DFT results

| compound | case | method | remark | result |
|---|---|---|---|---|
| single-silanol-terminated (101) surface of α-cristobalite SiO2 with a hydroxyl density of 4.9 nm⁻² | etch step (*O)2SiF2 + SF4(g) → (*O)SiF3 + *OSF3 (SF4 breaking the Si-O back bond; once the site has reacted with 1 HF), 1.63 nm² slab model | HSE06-D3(BJ)//r2SCAN+rVV10 | not checked against measurements | adsorption energy ΔE_ads of the unreacted species (more negative = more strongly bound) -0.47 eV; ΔE (separated reactants → product) 0.48 eV; product energy relative to the separated reactants at the best site found 0.06 eV |
| Cl-terminated Si(100)-(2×1), one Cl per dimer atom | etch step Cl2(g) → Cl (near the surface, with no covalent bond to it) + Cl (on a further Si), with none of the surface's bonds parted (the first reaction of Cl2 near the Si-Ge back bond of (*Ge)SiCl3; once the site has reacted with 2 Cl2; Ge in place of two of the site's Si neighbours), A = 1.18 nm² per surface cell | RPBE//r2SCAN+rVV10 | not checked against measurements; includes the strain of a crowded layer | adsorption energy E_ads prior to reaction, with negative values for exothermic adsorption 0.12 eV |